First-principles data

1. Ti₄CN₃ (space group No. 12): MACE-MPA-0 (machine-learned potential) bulk modulus 271 GPa
2. Sr3ZnO4 (space group Pm-3m): MACE-MPA-0+D3(BJ) (machine-learned potential) (remark: without LO-TO splitting) top zone-centre optical mode 354 cm-1
3. α-quartz SiO2 (space group P3221), +3.6% biaxial strain in the (0001) plane: PBEsol strain along the (0001) plane normal -0.388 %
4. Ta5V2C6Si (space group R3m), +3% biaxial strain in the (0001) plane: r2SCAN near-Fermi-level density of states (DOS, window half-width ≈ 0.4 eV) 0.469 states/eV per atom, ⟨σ∥⟩ (tension positive) 14.24 GPa
5. NbSi₇C₈ (space group No. 156): LDA near-Fermi-level density of states (DOS, window half-width ≈ 0.4 eV) 0.155 states/eV per atom
6. Ru₆MoSi₆ (space group No. 191), using the Co₆MoSi₆ cell parameters: PBEsol (remark: doubtful: the average over energy may be far from the value at the Fermi level itself, and can even change the other way) near-Fermi-level density of states (DOS, window half-width ≈ 0.4 eV) 0.640 states/eV per atom
7. Ti₂IrNiSi₂ (space group No. 11): WC near-Fermi-level density of states (DOS, window half-width ≈ 0.4 eV) 0.674 states/eV per atom
8. Ge₂Ga₂Se₅ (space group No. 164): PET-OMat-S (machine-learned potential) (remark: doubtful: it includes the strain energy of another functional's geometry) enthalpy of formation -0.33 eV/atom